DFT results

Task: estimate the HSE06 on r²SCAN geometries result for an In atom (neighbours O at 2.10, 2.11, 2.15, 2.19 and 2.22 Å; nearest metal Ga at 3.01 Å; 7.28 Å from the defect) at an O vacancy holding one H (charge 0; as H on metal; the missing O was bonded to 1 Ga and 3 Zn; nearest metals Ga at 1.6 Å, Zn at 1.8 Å, Zn at 2.2 Å, Zn at 3.7 Å and Zn at 3.8 Å) in low-density a-InGaZnO₄ (ρ = 4.75 g/cm³) (remark: a learned potential made the glass; this form is never the stable one in HSE06).
Answer: net s spin on the atom (in its PAW sphere) 0.003 electrons, net p spin on the atom (in its PAW sphere) 0.001 electrons and net d spin on the atom (in its PAW sphere) 0.000 electrons